According to B3LYP-D4/C-PCM, the intermediate of the GaF$_{2}$(H$_{2}$O)-OGa(OH)$_{2}$(H$_{2}$O) + HCl reaction (Ga$_{2}$O$_{3}$ cluster model, Ga–O cleavage, in water) (3 further explicit waters, etchant at 1 mol/L, its parts already together, a path on which the metal first binds the new group; at this point: with the bond whole and a new group other than water on the metal) has an angle between the new bond and the bond to the leaving group of 174 degrees.